First-principles data

With HSE06-D3(BJ)//r2SCAN+rVV10, we obtain for the reaction Y-O-H* + Hf(NMe2)4 → Y-O-Hf(NMe2)3* + HNMe2 (next cycle's ligand exchange; following O-H* + YCp3 → O-Y(C5H5)2* + CpH and then O-Y(C5H5)2* + H2O → O-Y(C5H5)(OH)* + CpH and then O-Y(C5H5)(OH)* + H2O → O-Y(OH)2* + CpH; the grafted Y is bonded to three O and one OH of the surface) on SiO2(101) surface (α-cristobalite) bearing 4.9 OH/nm² as single silanols (1.63 nm² cell) (remark: not checked against measurements; a surface group had already gained or lost an atom, unlike in the equation; includes a rearrangement after desorption; other bonds change too; the reference surface relaxed to a lower form; the starting fragment isn't quite the equation's) a desorption energy of the gaseous product of -0.63 eV. Calculations on the reaction O-H* + ZrCp(NMe2)3 → O-Zr(C5H5)(NMe2)2* + HNMe2 (first ligand exchange) on α-phase Al2O3(0001) surface after hydroxylation, with an areal density of bridging OH of 15.3 nm⁻² (1.37 nm² cell) with r2SCAN+rVV10 (remark: not checked against measurements; includes a rearrangement after desorption) yield a desorption energy of the gaseous product of -0.40 eV. Calculations on the ligand transfer F* + SiHCl(CH3)2 → Cl* + SiHF(CH3)2, which hands Cl to a top Zr atom (originally bonded to 5 F and 3 O) on fluorinated monoclinic ZrO2(-111), with 18.0 F per nm² (1.33 nm² cell) with HSE06-D3(BJ)//r2SCAN+rVV10 (remark: not checked against measurements; includes a rearrangement after desorption; the ligand ends on another atom; the starting site has a lower form; the surface is metastable, as it has a lower form) yield a desorption energy of the gaseous product of -0.35 eV. Calculations on the etch step *WOF + *F → WOF2(g) (the W is an adatom, and takes F from the terrace) on W(110) whose terrace holds 8.0 F atoms per nm² (1.13 nm² cell) with RPBE//r2SCAN+rVV10 (remark: not checked against measurements; a structure isn't fully relaxed; its electronic state is in doubt; other bonds change too; the open-shell product is less sure; the product is barely a minimum) yield a desorption energy of the gaseous product of 1.80 eV. Calculations on the etch step (*Si)GeCl3 + Cl(g) → *Si• + GeCl4(g) (Cl• breaking the last Ge-Si back bond, from the Ge side; once the site has reacted with 2 Cl2; Ge in place of the reacting Si atom) on Si(100)(2×1)-Cl, one Cl atop each dimer atom (1.18 nm² cell) with RPBE//r2SCAN+rVV10 (remark: not checked against measurements; includes the strain of a crowded layer; its electronic state is in doubt) yield a desorption energy of the gaseous product of -0.21 eV. Calculations on the reaction GeH4(g) + Cl* → GeH3* + HCl(g) (exchange with a surface group; the two bonds swap partners) at a surface Ge atom next to Si on Cl-covered Si(001)-2×1 (2.36 nm² cell) with r2SCAN+rVV10 (remark: not checked against measurements; includes a rearrangement after desorption) yield a desorption energy of the gaseous product of -0.12 eV. Calculations on the etch step *IrF + *F → IrF2(g) (the Ir is an adatom, and takes F from the terrace) on Ir(111) with 3.9 F per nm² on its terrace (1.02 nm² cell) with r2SCAN+rVV10 (remark: not checked against measurements; the open-shell product is less sure; the product is barely a minimum) yield a desorption energy of the gaseous product of 3.79 eV. With ωB97M-V//r2SCAN+rVV10, we obtain for the etch step *Ti + *OH + HCl(g) → *Ti-Cl + H2O(g) (HCl turning OH into H2O; once the site has reacted with 1 HCl) on adsorbate-free rutile-type TiO2(110) (1.15 nm² cell) (remark: not checked against measurements; a better way to the gas may need less; sensitive to the slab's thickness) a desorption energy of the gaseous product of 1.95 eV. With HSE06-D3(BJ)//r2SCAN+rVV10, we obtain for the etch step *HfF5 + *O + HF(g) + H2O(g) → *HfF5-F + *O-H + H2O(g) (HF splitting its H-F bond over HfF5 and O, with H2O as the proton's relay) on amorphous HfO2 surface with an F coverage of 6.7 nm⁻² (at a site where one Hf atom starts bonded to F at 1.89, F at 2.06, F at 2.09, F at 2.15, F at 2.16, O at 1.96 Å, 1.19 nm² cell) (remark: not checked against measurements; a better way to the gas may need less; one patch of a glass that a learned potential made; one site of one small amorphous model; the surface is metastable, as it has a lower form) a desorption energy of the gaseous product of 0.99 eV. With r2SCAN+rVV10, we obtain for the etch step *PtF4 + *F → PtF5(g) (the Pt is an adatom, and takes F from the terrace) on Pt(111) whose terrace holds 0.9 F atoms per nm² (1.07 nm² cell) (remark: not checked against measurements; its electronic state is in doubt; the open-shell product is less sure) a desorption energy of the gaseous product of 4.09 eV. Calculations on the etch step *AlF + *N + HF(g) + H2O(g) → *AlF-F + *N-H + H2O(g) (HF splitting its H-F bond over AlF and N, with H2O as the proton's relay) on AlN(0001), with three F for every four top Al atoms (at a site with one N that starts bonded to Al at 1.91, Al at 1.93, Al at 1.94 and Al at 1.95 Å, 1.00 nm² cell) with r2SCAN+rVV10 (remark: not checked against measurements; a better way to the gas may need less; other bonds change too; the polar slab has an unscreened field; the product isn't quite the equation's) yield a desorption energy of the gaseous product of 2.60 eV. With RPBE//r2SCAN+rVV10, we obtain for the reaction N-H* + Mo(NtBu)2(NMe2)2 → N-Mo(NtBu)2(NMe2)* + HNMe2 (first ligand exchange) on β-Si3N4(0001) terminated with 6.0 NH2 and 6.0 NH groups per nm² (1.50 nm² cell) (remark: not checked against measurements; includes a rearrangement after desorption) a desorption energy of the gaseous product of -1.53 eV. Calculations on the etch step *RuCl3 + *Cl → RuCl4(g) (the Ru is an adatom, and takes Cl from the terrace) on Ru(0001) whose terrace holds 4.0 Cl atoms per nm² (1.01 nm² cell) with rev-vdW-DF2//r2SCAN+rVV10 (remark: not checked against measurements; a structure isn't fully relaxed; the open-shell product is less sure) yield a desorption energy of the gaseous product of 6.05 eV and a desorption energy of the gaseous product (from its lowest adsorbed form found) of 6.16 eV. With ωB97M-V//r2SCAN+rVV10, we obtain for the ligand transfer F* + HCl → Cl* + HF, which hands Cl to a top Zn atom (originally bonded to 4 F and 1 O) on fluorinated (10-10) facet of wurtzite-phase ZnO carrying 11.9 F per square nanometre (1.34 nm² cell) (remark: not checked against measurements; includes a rearrangement after desorption; the surface is metastable, as it has a lower form) a desorption energy of the gaseous product of -0.08 eV. Calculations on the etch step *NH2 + *NH → *N + NH3(g) (NH3 forming from NH2 and a neighbouring NH; once the site has reacted with 3 HCl) on adsorbate-free GaN(10-10) (0.99 nm² cell) with RPBE//r2SCAN+rVV10 (remark: not checked against measurements; a better way to the gas may need less) yield a desorption energy of the gaseous product of 0.55 eV. With r2SCAN+rVV10, we obtain for the reaction H* + H* → H2(g) (recombinative desorption) at neighbouring atoms of two dimers in one row (Si-H and Si-H) on otherwise clean Si(001)-2×1, with one Sn atom in the nearest like top site that isn't bonded to the site (2.36 nm² cell) (remark: not checked against measurements; a bare dimer is flat rather than buckled in some state; includes a rearrangement after desorption) a desorption energy of the gaseous product of -0.23 eV. With HSE06-D3(BJ)//r2SCAN+rVV10, we obtain for the reaction SiH4(g) + Cl* → H* + SiH3Cl(g) (exchange with a surface group; the two bonds swap partners) at a surface Si atom on Si0.75Ge0.25(001) 2×1, Cl-covered, strained to Si, −1.0% (2.36 nm² cell) (remark: not checked against measurements; includes a rearrangement after desorption; one random arrangement of the alloy) a desorption energy of the gaseous product of 0.05 eV.